First-principles data

When tetragonal rutile tin dioxide(310) is calculated with DFT (r2SCAN), the surface energy per unit area is 1.64 J/m^2.
When hexagonal WLa3O6Cl3(10-10) (P6_3/m, no. 176) is calculated with r²SCAN+rVV10, the surface energy per unit area is 0.69 J/m^2.
We ran DFT (r2SCAN) on tetragonal RuMg2O4(001) (P4_122, no. 91) (remark: may be polar) and found that its surface energy per unit area is 1.49 J/m^2.
When orthorhombic copper selenophosphate(110) (Pmn2_1, no. 31) is calculated with DFT (r2SCAN), the surface energy per unit area is 0.20 J/m^2.